{"compound": "volume diffusion of aluminum in its own lattice", "method": "RPBE", "remark": "the same calculation in r2SCAN missed its lab check", "migration barrier of the Al vacancy [eV]": 0.60, "migration barrier of the Al self-interstitial [eV]": 0.11}